## Na + Ta system (two neutral atoms in free space), lowest state found, impact parameter b = 0, vs. E_cm
scalar-relativistic CCSD(T) results
remark: not checked against measurements; lacks spin-orbit coupling, which matters here; less sure, as one determinant describes the pair poorly
distance of closest approach (at 1 eV): 2.177 Å
distance of closest approach (at 3 eV): 1.913 Å
distance of closest approach (at 10 eV): 1.558 Å

## reaction W((CH3)3CN)* → W(CH3C(CH2)(CH3)N)* + H* on Si-terminated tetragonal WSi2(112)
RPBE//rev-vdW-DF2 results
activation barrier from the adsorbed reactant: 2.31 eV

## W [Im-3m], S trapped at a vacancy, S next to 9 W
r2SCAN results
remark: rough, from a coarse k-mesh
relaxation volume: -1.2 Å³

## substrate-free ultrathin HfO2 film (polar orthorhombic Pmn21 parent phase, (101) orientation, 6 cation layers), planes indexed in a 3.4 Å × 5.1 Å × 3.8 Å cell, F⁻ adsorbates (positive face) and O-site F (negative face), each at a coverage of 1 per 26 Å² cell
LDA on r2SCAN+rVV10 geometries results
remark: not checked against measurements; includes the effect of the field from its faces' net charge; it may have no barrier to the lower form; rough, as the bare film leaves this phase; only metastable
energy change from the bare film (per pair of charges put on the faces, taking up HF and giving off H2O, negative if favorable): -0.943 eV